Computed values

r2SCAN+rVV10 predicts that a zero-bias (short-circuit) capacitor with Rh(110) contacts on both sides of a P21/c ZrO<sub>2</sub>(001) layer (8 cation planes thick, clamped to the polar phase's lattice, twofold axis a along the polar phase's long axis, fcc Rh strained to fit the film, abrupt single-domain model) (remark: not checked against measurements) has a change in the capacitor's total energy on going from the polar film to this phase of -32 meV per formula unit and an interface-and-field contribution to the energy relative to the polar capacitor of -0.02 J m⁻².